| Crystal | Symmetry | System | experiment | Functional | Remark | Result |
|---|---|---|---|---|---|---|
| trigonal TaWGe | No. 157 | Nb dopant on a Ta site (Nb_Ta), 1 of 9 replaced | - | rev-vdW-DF2 | - | density of states within about 0.4 eV of the Fermi level 0.419 states/eV per atom |
| hexagonal Sc₂Co₃Ge | No. 194 | - | - | PBEsol+SOC | - | density of states within about 0.4 eV of the Fermi level 1.084 states/eV per atom |
| hexagonal CaPt₃Al₂ | No. 191 | - | - | r²SCAN | - | density of states within about 0.4 eV of the Fermi level 0.274 states/eV per atom |
| orthorhombic Ba₅In₂Sn | No. 69 | - | - | PBEsol | - | density of states within about 0.4 eV of the Fermi level 1.078 states/eV per atom |
| monoclinic In₃GaSb₄ | No. 5 | neutral missing In atom (V_In) (site 2 of 2), supercell size: 24 atoms | - | r²SCAN+SOC | - | density of states within about 0.4 eV of the Fermi level 0.406 states/eV per atom |
| NbSn₂S₆ | - | sheet | - | r²SCAN | - | density of states within about 0.4 eV of the Fermi level 0.262 states/eV per atom |
| tetragonal AgCuPS₄ | No. 82 | neutral missing Ag atom (V_Ag), supercell size: 35 atoms | - | PBEsol | - | density of states within about 0.4 eV of the Fermi level 0.615 states/eV per atom |
| tetragonal Nb₅Te₄ | No. 87 | Ga dopant on a Nb site (Ga_Nb) (12-fold site), 1 of 25 replaced | - | vdW-DF2 | - | density of states within about 0.4 eV of the Fermi level 0.475 states/eV per atom |
| tetragonal Rh₄ZnGe₂ | No. 123 | - | - | HSEsol | - | density of states within about 0.4 eV of the Fermi level 0.277 states/eV per atom |
| rhombohedral Sc₄RhPt₂Pd | No. 166 | Al dopant on a Pt site (Al_Pt), 1 of 8 replaced | - | r²SCAN | - | density of states within about 0.4 eV of the Fermi level 0.546 states/eV per atom |
| hexagonal ZrTiCSe | No. 186 | - | - | r²SCAN+SOC | - | density of states within about 0.4 eV of the Fermi level 0.282 states/eV per atom |
| tetragonal MgPtIn₄ | No. 140 | Al dopant on a Pt site (Al_Pt), 1 of 4 replaced | - | HSE06 | - | density of states within about 0.4 eV of the Fermi level 0.257 states/eV per atom |
| rhombohedral Mn₃Fe₃Ni | No. 160 | neutral missing Fe atom (V_Fe) (next to 6 Fe, 5 Mn and 3 Ni), supercell size: 28 atoms | - | r²SCAN | doubtful: the cell may not be fully relaxed | density of states within about 0.4 eV of the Fermi level 0.755 states/eV per atom; spin polarisation near the Fermi level -46.60 %; net spin moment of the cell 75.64 μB; largest spin moment on one atom 3.697 μB |
| hexagonal Zr₂S | No. 194 | Mo dopant on a Zr site (Mo_Zr), 1 of 16 replaced | - | AM05 | - | density of states within about 0.4 eV of the Fermi level 0.705 states/eV per atom |
| tetragonal HfRhCoIn | No. 119 | Cu dopant on a Co site (Cu_Co), 1 of 8 replaced | - | r²SCAN | - | density of states within about 0.4 eV of the Fermi level 0.367 states/eV per atom; spin polarisation near the Fermi level 14.57 %; net spin moment of the cell 1.847 μB; largest spin moment on one atom 1.529 μB |
| L12 FePd₃ | No. 221 | Ni dopant on a Fe site (Ni_Fe), 25% Ni doping | - | MS-PBEl | - | density of states within about 0.4 eV of the Fermi level 0.854 states/eV per atom; spin polarisation near the Fermi level -42.53 %; net spin moment of the cell 15.29 μB; largest spin moment on one atom 3.424 μB |
| L12 MnPt₃ | - | - | ordered moment 3.64 μB (Cu3Au type, for Mn, ordered state) | PBEsol | - | density of states within about 0.4 eV of the Fermi level 0.861 states/eV per atom; spin polarisation near the Fermi level 38.53 %; largest spin moment on one atom 3.778 μB |
| Sn3Ge2 | I-4m2 | neutral Sn vacancy (site 1 of 3), 30-atom cell | - | LDA | - | density of states within about 0.4 eV of the Fermi level 0.239 states/eV per atom |
| rhombohedral Pt₂Te₃ | No. 166 | - | - | r²SCAN | - | density of states within about 0.4 eV of the Fermi level 0.306 states/eV per atom |
| β-TiCu₄ | - | (100) slab, slab thickness = 8.9 Å | - | r²SCAN | - | density of states within about 0.4 eV of the Fermi level 0.543 states/eV per atom |
| SrAu2Ga2 | Cmme | Ge substituting for Ga (5-fold site), 1 in 12 | - | PBEsol | - | density of states within about 0.4 eV of the Fermi level 0.419 states/eV per atom |
| Y2RuCo | P4/mmm | - | - | r²SCAN | - | density of states within about 0.4 eV of the Fermi level 0.614 states/eV per atom |
| tetragonal Zr₂NiCu₃Si₄ | No. 115 | - | - | HSE06 | - | density of states within about 0.4 eV of the Fermi level 0.196 states/eV per atom |
| orthorhombic LaIrAl | No. 62 | neutral missing Ir atom (V_Ir), supercell size: 24 atoms | - | rev-vdW-DF2 | - | density of states within about 0.4 eV of the Fermi level 0.610 states/eV per atom |